First-principles data

Crystal	Symmetry	Case	Functional	Remark	Result
CuPtW	P4/nmm, No. 129	-2% (110) biaxial strain	MACE-MPA-0 (machine-learned potential)	-	minimum optical phonon frequency ω_min at the Γ point (imaginary modes negative) 41.02 cm-1
TlGeI₃	R-3, No. 148	-	PET-OMat-S (machine-learned potential)	-	compression modulus 6 GPa
germanium disulfide	I4₁/amd, No. 141	-	r2SCAN meta-GGA	-	minimum optical phonon frequency ω_min at the Γ point (imaginary modes negative) -220.5 cm-1
Al₂In₃As₄Sb	R3m, No. 160	-	r2SCAN+SOC	-	formation energy per atom -0.4 eV per atom
LiAg4F5	I4/m	-	SevenNet-0+D3(BJ) (machine-learned potential)	doubtful: the cell is unstable against strain in DFT	compression modulus 45 GPa
Ni₂ZrSi₂	I4/mmm, No. 139	using the TaNi₂Si₂ cell parameters	HSE06 hybrid DFT	-	theoretical band gap 0.0 eV
MoWTa₂P₄	P-6m2, No. 187	-	DFT (PBEsol)	-	compression modulus 230 GPa
Rb₂AsPSe₆	Imm2, No. 44	-	optB88-vdW	-	formation energy per atom -0.5 eV per atom